{"compound": "HfZrO4", "space_group": "Pc, no. 7", "system": "fluorine–lanthanum defect pair (F(O)–La(Zr)), polar orthorhombic phase, Hf and Zr in alternate (001) planes, charge -1, spin 1/2, on the O site with 1 Hf and 2 Zr at a mean 2.11 Å, about C1 symmetry, nucleus: Zr with 6 O at 2.11 to 2.42 Å and 1 F at 2.17 Å, with the most spin", "method": "HSE", "remark": "hardly checked against measurements for such a metal; this charge is never the stable one; much of the isotropic part may be the PAW potential's error; the isotropic part is numerically unsure by about 3 MHz; the orbital term is left out, and may be large; the isotropic part lacks core polarization", "principal ⁹¹Zr hyperfine value (smallest in size) [MHz]": 57.0, "principal ⁹¹Zr hyperfine value (middle in size) [MHz]": 84.5, "principal ⁹¹Zr hyperfine value (largest in size) [MHz]": 108}
{"compound": "monoclinic ZrO2", "space_group": "P2_1/c, no. 14", "system": "nitrogen–niobium defect pair (N(O)–Nb(Zr)), charge -1, spin 1/2, on the O site with 4 Zr at a mean 2.21 Å, about C1 symmetry, nucleus: Zr with 7 O at 2.05 to 2.28 Å, 3.43 Å from the atom with the most spin", "method": "HSE", "remark": "hardly checked against measurements for such a metal; the isotropic part is numerically unsure by about 3 MHz; the isotropic part lacks core polarization", "principal ⁹¹Zr hyperfine value (smallest in size) [MHz]": -8.22, "principal ⁹¹Zr hyperfine value (middle in size) [MHz]": -9.35, "principal ⁹¹Zr hyperfine value (largest in size) [MHz]": -10.2}